Computed values

Crystal & Symmetry & Functional & Remark & Result \\
\hline
Y3Zr9Pt9Au3Sb16 & P1 & r2SCAN meta-GGA & - & ΔE$_f$ -0.89 eV per atom \\
cubic Ba$_2$HfZrO$_6$ & Fm$\bar{3}$m, No. 225 & r2SCAN meta-GGA & without LO-TO splitting & highest-frequency Γ mode without LO–TO splitting 808 1/cm \\